Computed values

r²SCAN predicts that an O atom (bonded to 1 In, 1 Ga and 1 Zn; 2.44 Å from the defect) at interstitial H (charge -1; as H on metal; nearest metals Ga at 1.6 Å, Ga at 1.8 Å, Ga at 2.8 Å, In at 3.0 Å and Ga at 3.2 Å) in amorphous multicomponent oxide with In, Ga and Zn cations in a mole ratio of 1:2:1 (remark: such values missed their lab check; a learned potential made the glass; usually not the lowest form at this charge) has a ¹⁷O quadrupolar coupling constant C_Q of 5.68 MHz and a quadrupolar asymmetry of 0.41.
PBEsol ΔSCF on r2SCAN+rVV10 geometries gives an O atom (in AlClHO; bonded to H and Al; accepting an H bond from O) of the adsorbed product of the step O-AlCl2* + H2O → O-AlCl(OH)* + HCl (earlier: AlCl3 monomer binds at O-H and loses Cl as HCl) on hydroxylated hexagonal La$_{2}$O$_{3}$(0001) with a surface OH concentration of 10.0 × 10¹⁴ cm⁻² (adsorbed at an areal density of 0.83/nm²) (remark: its lab check passed, but had no case like this; one of several forms of this termination; the surface is metastable, as it has a lower form; the substrate's O line converged slowly; the product may have lower forms; a little less sure, as it converged slowly) an O 1s chemical shift referenced to the substrate's own O 1s line of 3.29 eV.
r2SCAN on r2SCAN+rVV10 geometries gives a C atom (in C6H6N; bonded to N and 2 C) of reacted aniline (split into C6H6N (on Si) and H (on N)) on bare β-Si3N4(10-10) (coverage 0.76 per nm²) (remark: other products may be lower) an initial-state Bader charge of C (no core hole) of 0.36 e.
PBEsol on rescaled r2SCAN geometries predicts that cleavage through a sheet of Mg on Ir sites in the (111) plane of Ir (iridium) (Fm$\bar{3}$m) (Mg coverage 3.91 atoms nm⁻² or 1 per 4 primitive 1×1 cells, no net cell charge, cleavage through a 2.22 Å interlayer gap) (remark: not checked against measurements) has a relaxed W$_{sep}$ (total for the two surfaces) of 5.06 J m⁻².
r²SCAN gives a Ca–vacancy defect pair ($\mathrm{Ca_{Hf}}$–$\mathrm{V_{O}}$) in monoclinic hafnium oxide (at the O site with 3 Hf neighbors (average distance 2.08 Å), spin moment 0 μB in the 0 charge state and 1 μB in the -1 charge state, with the -1 charge state in a metastable structure) (remark: such energies were too low in their lab check) a vertical excitation energy from the defect level to the CBM, initial charge state -1 of 2.31 eV.
RPBE on r2SCAN+rVV10 geometries predicts that a wurtzite Ga$_{0.67}$Sc$_{0.33}$N(0001) film sandwiched between Al-terminated IrAl(001) electrodes under short-circuit conditions (monodomain layer 8 cation planes thick, lower-fraction cation ordered into zigzag chains, abrupt junctions, IrAl (CsCl prototype) strained to be commensurate with the layer) (remark: not checked against measurements) has an out-of-plane electric field E$_{z}$ inside the film (negative if antiparallel to P) of 6.4 MV/cm.
transition-state theory on r2SCAN+rVV10 gives the reaction PH3(g) → PH2* + H* (dissociative adsorption) at two atoms of one trimer (bare As and bare As) on clean InAs(111)B-(2×2) surface (1.92 nm² simulation cell) (remark: this method missed its lab check on barriers) a log10 of the rate in s⁻¹ per unoccupied site for gas-phase reactant at 1 Torr crossing the barrier at 400 °C of -10.8, a log10 of the rate in s⁻¹ per unoccupied site for gas-phase reactant at 1 Torr crossing the barrier at 550 °C of -8.1, a log10 of the rate in s⁻¹ per unoccupied site for gas-phase reactant at 1 Torr crossing the barrier at 700 °C of -6.2, a log10 k (s⁻¹) for barrier crossing from the adsorbed state, 400 °C of -3.8, a log10 k (s⁻¹) for barrier crossing from the adsorbed state, 550 °C of -0.9 and a log10 k (s⁻¹) for barrier crossing from the adsorbed state, 700 °C of 1.2.
r²SCAN predicts that an O atom (bonded to 1 In and 3 Zn; 3.53 Å from the defect) at an O vacancy (charge +2; the missing O was bonded to 2 In and 2 Zn; nearest metals In at 2.2 Å, Zn at 2.3 Å, Zn at 2.5 Å, In at 2.7 Å and Zn at 2.9 Å) in a-In-Zn-O (cation ratio In:Zn = 1:1) (remark: such values missed their lab check; a learned potential made the glass; includes a lasting rearrangement of the glass) has a ¹⁷O quadrupolar coupling constant C_Q of -2.63 MHz and a quadrupolar asymmetry of 0.71.
transition-state theory on r2SCAN+rVV10 predicts that Pt/Al(111) (single adatom, B step, triangular microfacet) (remark: this method missed its lab check on barriers; the adatom is metastable, as it's lower once it enters or rearranges the surface; the prefactor is assumed, and may be tenfold off; only a scale, as the barrier is under 3 kT) has a Γ$_{hop}$ per path on the terrace at 250 °C of 1.7e+11 s⁻¹ and a Γ$_{hop}$ per path on the terrace at 400 °C of 2.9e+11 s⁻¹.
HSE06-D3(BJ) on r2SCAN+rVV10 geometries predicts that a bilayer of GaSe-type Ga2SSe (S-Ga-Ga-Se from the bottom) on GaS in AbbA AccA stacking (sites lettered from the bottom, anions in capitals, strained to a common lattice) (remark: not checked against measurements; sensitive to the layer spacing, which this method didn't relax) has an energy vs. the AbbA BaaB stacking of 91.42 meV per unit cell.
rev-vdW-DF2 gives the band of the O-H stretch of weakly hydrogen-bonded OH bonded to Si (the lower in wavenumber of 2 such; one mode per cell) at the reacting site after the step O-SiMe3* + MoO2Cl2 → O-MoO2Cl* + SiMe3Cl (earlier: SiMe3(NMe2) binds at O-H and loses NMe2 as HNMe2) on α-cristobalite SiO2(101) with 4.9 single silanols per nm² (1.6 nm² cell) (remark: not checked against measurements; the product may have lower forms) an IR band intensity per simulation cell (electric field along the surface normal) of 2.6 km/mol.
PBE0-D3(BJ)//ωB97X-D3(BJ) predicts that gaseous Mo(CO)2 (name: dicarbonylmolybdenum) (remark: a ground state's spin is unsure) has an adiabatic electron affinity (EA_a) of 1.27 eV.
rev-vdW-DF2 predicts that SiH2I adsorbed on Si-terminated PtSi(011) (axes b < a < c) precovered with 6.3 I per nm² (1.58 nm² cell) (remark: this method missed its lab check on clean surfaces; the surface itself rearranges) has a formation energy E$_{f}$ with respect to gaseous SiH$_{4}$, HI and H$_{2}$ of -0.55 eV and a shift in adsorption energy vs. the clean surface (positive if weaker) of 1.24 eV.
G0W0@ωB97X-D3(BJ)//ωB97X-D3(BJ) gives gaseous AsH2(SH) (name: (sulfanyl)arsine) an E$_{B}$ of occupied level 1 (numbered from the HOMO, degenerate levels grouped) of 9.8 eV, an E$_{B}$ of occupied level 2 (numbered from the HOMO, degenerate levels grouped) of 10.1 eV, an E$_{B}$ of occupied level 3 (numbered from the HOMO, degenerate levels grouped) of 12.5 eV, an E$_{B}$ of occupied level 4 (numbered from the HOMO, degenerate levels grouped) of 13.5 eV, an E$_{B}$ of occupied level 5 (numbered from the HOMO, degenerate levels grouped) of 14.1 eV and an E$_{B}$ of occupied level 6 (numbered from the HOMO, degenerate levels grouped) of 19.9 eV.
r2SCAN with half a core hole predicts that an O atom (neighbours Zn at 2.01 Å (which has 3 O), In at 2.12 Å (5 O), In at 2.15 Å (6 O), In at 2.30 Å (6 O); 2.71 Å from the defect) at an O vacancy (charge 0; the missing O was bonded to 2 In, 1 Ga and 1 Zn; nearest metals Zn at 1.6 Å, Ga at 1.7 Å, In at 2.4 Å, In at 2.6 Å and In at 3.5 Å) in amorphous multicomponent oxide with In, Ga and Zn cations in a mole ratio of 2:3:1 (remark: such values missed their lab check; a learned potential made the glass) has a ΔE$_{onset}$ (O K-edge XAS, relative to the same atom without the defect) of -0.11 eV and a centre-of-gravity shift of the O K-edge absorption spectrum with respect to the same atom in the defect-free cell of -0.08 eV.
r²SCAN predicts that an extra Nb atom in amorphous Ta4N (relaxed from the largest voids, mean over sites) (remark: not checked against measurements; a learned potential made the glass) has a dissolution energy relative to bulk Nb of 0.07 eV.
RPBE on rescaled r2SCAN geometries predicts that an added hydrogen atom in amorphous Ru$_{80}$P$_{20}$ (one cell, most stable site, distances to neighboring Ru atoms 1.81, 1.87, 1.90 and 2.08 Å, without ZPE correction) (remark: the same calculation in r2SCAN missed its lab check on diffusion barriers; a learned potential made the glass) has a solution energy per atom at the energetically most favourable site, relative to H$_{2}$(g) of 0.16 eV.
r2SCAN+rVV10 predicts that a Cl atom (bonded to Ti of the surface) of reacted SiCl4 (split into Cl3Si (on O and Ti) and Cl (on Ti)) on bare anatase TiO2(101) (coverage 0.86 per nm²) (remark: other products may be lower) has an adsorbate–substrate bond distance d(Cl–Ti) of 2.25 Å and a z − z(top heavy atom of the adsorbate-free surface) of 1.5 Å.
r²SCAN gives Sc on Al's site at the threading screw (c-type) dislocation in AlN (aluminum nitride) (P6$_{3}$mc) ([0001] Burgers vector, [0001] line, energetically preferred core among those found, defect–defect distance along the line 10.0 Å) a d$_{NN}$(Sc), bulk, q = 0 of 2.04 Å, a Löwdin atomic charge on Sc in the bulk (q = 0) of 1.18 e and a relaxation volume Ω$_{rel}$ in the bulk for charge state 0 of 7.1 Å3.
HISS + one-dimensional multiphonon theory with HSE06 coupling predicts that a Ta interstitial in sapphire (alumina) (spin magnetic moments of 1 and 2 μB in charge states 0 and -1, respectively, metastable in charge state 0) (remark: one charge is never the lowest (negative U); the spin is unsure; one vibration describes it poorly; from an extrapolated curve; such values missed their lab check badly, and real capture can be far faster) has a direct multiphonon electron capture cross-section at 300 K, charge state 0 of 9.6e-19 cm².
r2SCAN with semicore states gives a Zn atom (bonded to 4 O at 1.97 to 2.05 Å) in a-Ga-Zn-O (cation ratio Ga:Zn = 1:1) (sample 6, generated by quenching, no defect introduced) (remark: such values missed their lab check; a learned potential made the glass) a ⁶⁷Zn NQCC (C_Q) of -14.8 MHz.
HSE06 ΔSCF on r2SCAN geometries gives N on S's site in zinc-blende ZnS (F-43m) (charge -1, atom: Zn with 1 N at 1.95 Å and 3 S at 2.42 Å, 2.0 Å from the defect) (remark: such values missed their lab check, which had only other elements) a Zn 2p core-level binding energy shift from the defect-free crystal of -0.89 eV.
r²SCAN gives a N–O defect pair ($\mathrm{N_{Se}}$–$\mathrm{O_{Se}}$) in 2H-tungsten diselenide (2H polytype, at the measured lattice, charge -1, C3v symmetry, local vibrational mode: the 2nd highest of 5, 2-fold degenerate) a change in harmonic vibrational frequency on ¹⁵N labelling of the ¹⁴N atom of the defect of -17.8 cm^-1.
rev-vdW-DF2 gives an ordered monolayer of the amine C18H39N (R-NH2 → RNH2*, R = octadecyl) on bare Cu(110) (3.72 molecules per nm², 1 per cell) (remark: not checked against measurements; a thicker slab binds a little more weakly) a reaction energy per molecule relative to the uncoated surface and gas-phase molecules (negative = favorable) of -2.23 eV and a ΔE$_{rxn}$ per unit area (vs uncoated surface + gas, negative if exothermic) of -8.3 eV/nm².
r2SCAN on r2SCAN+rVV10 geometries predicts that a surface W atom (bonded to 2 O and 10 W, and to Cl of the adsorbate; 1.1 Å below the adsorbate-free surface's top heavy atom; one of 2 alike) beside the adsorbed product of the step HfCl4 → HfCl3* + Cl* on W(110), with half a layer of O in threefold hollows (2×1) (coverage 0.88 per nm²) (remark: the product may have lower forms) has an initial-state Bader charge of W (no core hole) of 0.69 e, a q$_{Bader}$(W) with the core hole (hole charge included) of 0.15 e and a spread of the W 4f7/2 initial-state shifts across like atoms (highest minus lowest) of 0.18 eV.
harmonic transition-state theory on rev-vdW-DF2 predicts that the reaction Mo((CH$_{3}$)$_{3}$CN)2(N(CH$_{3}$)$_{2}$)2* → Mo(CH$_{3}$C(CH$_{2}$)(CH$_{3}$)N)((CH$_{3}$)$_{3}$CN)(N(CH$_{3}$)$_{2}$)2* + H* on Mo(110) precovered with 24.0 B per nm² (periodic surface cell of 1.75 square nanometres) (remark: this method missed its lab check on clean surfaces' barriers; the barrier may be far too high, as the path may not begin at the reactant's lowest pose; the search may have missed a lower arrangement of the layer; may be too fast, as any rise to the separated fragments isn't counted) has a log10 of the rate constant of the forward reaction in s⁻¹ at 200 °C of -7.2, a log10 of the rate constant of the forward reaction in s⁻¹ at 300 °C of -4.0 and a log10 of the rate constant of the forward reaction in s⁻¹ at 400 °C of -1.8.
LAK on r2SCAN geometries predicts that the 78 O atoms in amorphous In-Zn oxide (In:Zn = 1:5) (defect-free, quenched sample 4) (remark: such values missed their lab check; a learned potential made the glass) has a mean abs(C_Q) of O-17 over all sites of 2.34 MHz, an average absolute ¹⁷O NQCC (C_Q) across the 4 sites bonded to 3 metal cations of 3.68 MHz and an average absolute ¹⁷O NQCC (C_Q) across the 72 sites bonded to 4 metal cations of 2.29 MHz.
PBEsol predicts that an ordered alloy with N on 1 of 8 As sites in GaAs (F-43m) (neutral Ga8As7N cell of symmetry F-43m, in tension along [111], other stresses relaxed) (remark: the structure may change to another form before the highest stress) has a true tensile stress σ at ε = 20.6% of 10.3 GPa, a true tensile stress σ at ε = 21.2% of 10.1 GPa, a true tensile stress σ at ε = 21.9% of 9.82 GPa and a true tensile stress σ at ε = 23.1% of 9.53 GPa.
LDA gives HfO$_{2}$:Ti (Pca2₁, Ti on 6.25% of cation sites) (in-plane cell vectors of the polar phase's (001) plane scaled by +1% biaxial strain, own orientation of lowest energy, one special quasi-random Hf$_{30}$Ti$_{2}$O$_{64}$ cell) (remark: not checked against measurements) a smallest pseudocubic lattice constant of 4.931 Å, an intermediate pseudocubic lattice constant of 5.008 Å and a longest edge of the pseudocubic cell of 5.222 Å.
r²SCAN gives GaAlAs2 (P-4m2) with Mg on 3.12% of the Al sites (3.4×10²⁰ cm⁻³) (ordered alloy, periodic array of neutral dopants, at the undoped r2SCAN lattice) (remark: not checked against measurements) an average relative change in lattice parameter for an unconstrained cell of 0.080 %, a c-axis lattice strain upon cell relaxation of 0.110 %, a fractional change in lattice spacing normal to c if the supercell were relaxed of 0.065 %, a fractional lattice constant change divided by dopant number density of 2.33 Å3 and a calculated E$_{g}$(strained) − E$_{g}$(unstrained) for the dopant-induced lattice strain alone of -0.008 eV.
r2SCAN with semicore states predicts that a Zn atom (bonded to 4 O at 1.82 to 2.08 Å) in amorphous In-Ga-Zn oxide (In:Ga:Zn = 1:1:2) (defect-free, quenched sample 8) (remark: such values missed their lab check; a learned potential made the glass) has a ⁶⁷Zn NQCC (C_Q) of -25.1 MHz.
HSE06 on r2SCAN geometries predicts that an O atom (bonded to 4 Zn; 3.37 Å from the defect) at an O vacancy (charge +2; the missing O was bonded to 1 Ga and 3 Zn; nearest metals Zn at 1.8 Å, Zn at 2.1 Å, Zn at 2.3 Å, Ga at 2.5 Å and Zn at 3.2 Å) in a-Ga-Zn-O (cation ratio Ga:Zn = 1:5) (remark: such values missed their lab check; a learned potential made the glass) has a ¹⁷O quadrupolar coupling constant C_Q of 2.68 MHz.